According to r2SCAN+rVV10, initially clean Ge(100)-p(2×2) with buckled dimers after adsorption of 0.8 HF molecules per nm² (1.28 nm² cell) (remark: from a provisional projection) has an arithmetic mean of the H-Ge ICOHP over added H atoms bonded to 1 Ge of -6.04 eV and a mean H-Ge bond order (ICOBI) for added H bonded to 1 Ge of 0.93.